DFT results

Compound; Space group; System; Functional; Remark; Result
Ti2V2Si3; C2/m, #12; -; r2SCAN; -; "mass per unit volume 4.692 g/cm^3; average nearest-neighbour interatomic distance 2.474 Å; a 9.425 Å; lattice parameter b 3.467 Å; cell length c 6.592 Å; conventional-cell β 112.1 deg"
Pb5S3Te2; R-3m; -; r2SCAN; -; cell volume per atom 29.7 A^3/atom
PtAg3; Pm-3m; Zn substituting for Pt, 1 in 8; HSEsol; -; near-Fermi-level density of states (DOS, window half-width ≈ 0.4 eV) 0.205 states/eV per atom
Sc3RhPt3; R-3; Au substituting for Rh (14-fold site), 1 in 4; r2SCAN+rVV10; -; substitution energy E_sub -0.16 eV
Ir3RhSn2; Pmn21, #31; -; PET-MAD-S 1.6 (machine-learned potential); -; cell volume per atom 15.9 A^3/atom
MgRh2Zn2; -; (100) film, about 14 Å thick (on the ordered crystal's own axes), with In for the outermost Zn; PBEsol; -; near-Fermi-level density of states (DOS, window half-width ≈ 0.2 eV) 0.401 states/eV per atom
orthorhombic BaCu2Se2; -; -; PET-OMat-S (machine-learned potential); -; ΔEf -0.88 eV atom⁻¹
BaO8Cl2; Fddd, #70; P-for-O substitution (2-fold site), 1 in 32; PBEsol+D3(BJ); -; "total spin moment ms of the cell 1 Bohr magnetons; maximum atom-resolved spin moment 0.367 Bohr magnetons"
MgScNi(10-10); P-62m, #189; 6.1 Å film; optPBE-vdW; -; electron work function 3.51 eV
Sc2SnN(11-20); R-3m, #166; 9.8 Å film; r2SCAN+D3(BJ); -; surface energy 1.76 J m⁻²
MgHg3SeTe3; R3m, #160; As-for-Te substitution (next to 1 Hg and 3 Mg), 1 in 12; rev-vdW-DF2; doubtful: it includes the strain energy of another functional's geometry; substitution energy E_sub 1.26 eV
Co2Se3; R-3c, #167; -; HSE06; doubtful: it includes the strain energy of another functional's geometry; ΔEf -0.33 eV atom⁻¹
In2GaAl3P6; P3m1, #156; Si-for-In substitution (site 1 of 2), 1 in 6; r2SCAN; -; "a 3.939 Å; cell length c 19.40 Å; average distance from the dopant site to its 4 nearest neighbors 2.269 Å; change in cell volume per atom -1.638 %"
RbMnO6I; P312, #149; neutral interstitial Mn, 27-atom cell, from the pure elements; r2SCAN; -; E_f -0.11 eV
LaMn12; I4/mmm, #139; Mo-for-Mn substitution (14-fold site), 4.17% Mo; r2SCAN; doubtful; "near-Fermi-level density of states (DOS, window half-width ≈ 0.4 eV) 0.814 states/eV per atom; spin polarization near the Fermi level 3.95 %; total spin moment ms of the cell 4.788 Bohr magnetons; maximum atom-resolved spin moment 3.915 Bohr magnetons"
Hf5Fe4Pd(101); P4/mmm, #123; 12.1 Å film; HSE06; -; near-Fermi-level density of states (DOS, window half-width ≈ 0.2 eV) 0.359 states/eV per atom
Ca3Pd7Ag2; C2/m; neutral Pd vacancy (7-fold site), 36-atom cell, from the pure elements; PET-OMat-S (machine-learned potential); -; E_f 1.35 eV
Sc2Sn3Bi; I41/amd; neutral Bi-on-Sc antisite, 24-atom cell; r2SCAN+SOC; -; near-Fermi-level density of states (DOS, window half-width ≈ 0.4 eV) 0.462 states/eV per atom
Hf2IrNi3Si4; P-4m2, #115; -; r2SCAN+rVV10; -; near-Fermi-level density of states (DOS, window half-width ≈ 0.4 eV) 0.304 states/eV per atom
SnGe11; R3, #146; neutral vacancy on the Ge sublattice (site 4 of 7), 48-atom cell; r2SCAN; -; near-Fermi-level density of states (DOS, window half-width ≈ 0.4 eV) 0.150 states/eV per atom
InGaAlP3; Pm, #6; neutral vacancy on the In sublattice (site 1 of 2), 24-atom cell; r2SCAN; -; "calculated largest Eg near the Fermi energy 1.520 eV; calculated HOMO-LUMO gap 0.000 eV"
rock-salt InP; Fm-3m; W substituting for In, 25% W; r2SCAN; -; near-Fermi-level density of states (DOS, window half-width ≈ 0.4 eV) 0.568 states/eV per atom
SnGe; R3m; neutral Sn vacancy (site 4 of 7), 42-atom cell; PBEsol; -; near-Fermi-level density of states (DOS, window half-width ≈ 0.4 eV) 0.237 states/eV per atom
CoGe2(101); I4/mcm, #140; 9.4 Å film; HSE06; doubtful: it includes the strain energy of another functional's geometry; surface energy 1.06 J m⁻²
Pd25Ge9; P-3; Al substituting for Ge (8-fold site), 1 in 9; PBEsol; -; substitution energy E_sub -0.53 eV
PtAg; Pmmn, #59; Pb-for-Ag substitution, 1 in 16; r2SCAN; doubtful: it includes the strain energy of another functional's geometry; substitution energy E_sub 0.40 eV
CaMnRhP2; I-4m2, #119; -; PBEsol+DMFT; -; calculated band gap Eg 0.00 eV
MgZn3SeTe3; Pmm2, #25; -; MACE-MPA-0 (machine-learned potential); -; B0 45 GPa
MgAgAs-type TiPtGe; -; vanadium-for-Ti substitution, 1 in 8; HSE06; doubtful; calculated largest Eg near the Fermi energy 0.557 eV
SrPt2SnAs(010); P21/m, #11; 6.7 Å film; r2SCAN; -; near-Fermi-level density of states (DOS, window half-width ≈ 0.2 eV) 0.558 states/eV per atom
BaRuIn3; R-3m, #166; -; r2SCAN; -; "a 7.334 Å; cell length c 8.981 Å"
Li2BaSiTe4; I-42m; (100) surface, 7.5 Å film; LDA; -; E_vac − E_VBM 5.77 eV